Simulation summary

Within BEEF-vdW against the same mixture, rhombohedral Li$_2$SiTeO$_6$ in R3, No. 146 (compare: mixture) is found to have a BEEF-vdW decomposition energy ΔE$_d$ (compound minus competing-phase mixture) of 65 meV atom⁻¹.